Computed values

| Crystal | Symmetry | Theory | Result |
|---|---|---|---|
| AlSr2Ge2 | C2/m | r2SCAN meta-GGA | formation energy -0.6 eV per atom |
| V2PaAgO8 | P-3m1 | r2SCAN meta-GGA | electron mass (in the ab plane) 1.6 m_e; electron mass (along c) 30 m_e |
| Tl2GaF8 | C2/m | r2SCAN meta-GGA | calculated band gap 0.0 eV |
| ZrSe | P63/mmc | r2SCAN meta-GGA | reflectance (450 nm) 45 %; reflectance (550 nm) 50 %; reflectance (633 nm) 50 %; reflectance (650 nm) 51 % |
| Sr2Ca2Zn3Si5 | P-6m2 | r2SCAN meta-GGA | bulk modulus 58 GPa |
| CuHo2B4O10 | P21/c | r²SCAN+U | Curie temperature without 4f moments 0.15 K; mean field temperature without 4f moments 0.84 K; Curie Weiss temperature without 4f moments 0.84 K; magnon bandwidth 0.87 meV |
| Ga3Sm5 | P4/ncc | r2SCAN meta-GGA | net moment without 4f moments 0.25 μB per formula unit; magnetisation without 4f moments 0.014 T; spin polarisation at Fermi level percent without 4f moments -3 |
| Pa2BiTlO8 | I-4 | r2SCAN meta-GGA | energy above hull 25 meV/atom; cohesive energy 6.00 eV/atom; density 10.22 g/cm³; formation energy with spin-orbit coupling -2.644 eV/atom |
| Mo2VB2 | P4/mbm | r2SCAN meta-GGA | plasma frequency 4.47 eV; rms Fermi velocity 4.06 ×10⁵ m/s; resistivity times mean free path 11.4 ×10⁻¹⁶ Ω m²; lowest plasma frequency 3.39 eV; highest plasma frequency 4.92 eV; resistivity times mean free path along best axis 9.88 ×10⁻¹⁶ Ω m² |
| Mg15Zn | P-6m2 | r2SCAN meta-GGA | electrons per atom (filled shells, Zn 3d) 10; band centre from the Fermi level (filled shells, Zn 3d) -7.39 eV |
| Tl2Zn(H2P2O7)2·2H2O | P-1 | HSE06 hybrid DFT | calculated least direct gap 6.43 eV; calculated band gap with spin-orbit coupling 6.07 eV; calculated least direct gap with spin-orbit coupling 6.12 eV |
| Ti2Ru3Ga | P4/mmm | r2SCAN meta-GGA | mean Bader charge (Ti) 1.46 e; mean Bader charge (Ru) -1.11 e; mean Bader charge (Ga) 0.41 e |
| NiTlKCl6 | P-31c | r²SCAN+U+rVV10 | nearest neighbours (Ni–Cl) 2.42 Å; nearest neighbours (Tl–Cl) 2.60 Å; nearest neighbours (K–Cl) 3.07 Å |
| WNiP8 | P-31c | r2SCAN meta-GGA | plasma frequency 1.67 eV; rms Fermi velocity 3.08 ×10⁵ m/s; resistivity times mean free path 60.0 ×10⁻¹⁶ Ω m²; lowest plasma frequency 1.56 eV; highest plasma frequency 1.89 eV; resistivity times mean free path along best axis 53.3 ×10⁻¹⁶ Ω m² |
| CuTa | Pmmn | r2SCAN meta-GGA | volume 15 Å³ per atom |
| Rh2TaLaSb2 | Pmn21 | r2SCAN meta-GGA | energy above hull 54 meV/atom; cohesive energy 5.50 eV/atom; density 9.40 g/cm³; formation energy with spin-orbit coupling -0.852 eV/atom |
| Al3Ti2Hf3 | P63/mcm | r2SCAN meta-GGA | bulk modulus 120 GPa |
| AgLaSrTe3 | Pnma | r²SCAN+rVV10 | mean Bader basin volume (Ag) 23.0 Å³; mean Bader basin volume (Sr) 21.1 Å³; mean Bader basin volume (La) 23.0 Å³; mean Bader basin volume (Te) 43.1 Å³ |
| AgHfMgSc | P4mm | r2SCAN meta-GGA | permittivity at 633 nm (ε1) -11; permittivity at 633 nm (ε2) 21 |
| TiHf3N2 | Amm2 | r2SCAN meta-GGA | states at Fermi level with spin-orbit coupling 0.42 per eV per atom; cohesive energy with spin-orbit coupling 6.74 eV/atom |
| C14H14N2O5 | P-1 | r²SCAN+rVV10 | mean Bader charge (C) 0.42 e; mean Bader charge (H) 0.21 e; mean Bader charge (O) -1.24 e; mean Bader charge (N) -1.33 e |
| C11H13NO3 | P-1 | r²SCAN+rVV10 | electron density of states mass 4.7 m_e; effective density of conduction states at 300 K 2.6e+20 per cm³; distance to the next conduction band 0.04 eV; hole mass 11 m_e; hole density of states mass 11 m_e; effective density of valence states at 300 K 8.6e+20 per cm³ |
| Rb3In3SnO8 | R-3m | r2SCAN meta-GGA | mean Bader basin volume (Rb) 22.9 Å³; mean Bader basin volume (In) 12.4 Å³; mean Bader basin volume (Sn) 10.4 Å³; mean Bader basin volume (O) 15.1 Å³ |
| Pd5FeS | P4/mmm | r2SCAN meta-GGA | mean Bader basin volume (Fe) 10.9 Å³; mean Bader basin volume (Pd) 15.9 Å³; mean Bader basin volume (S) 14.2 Å³ |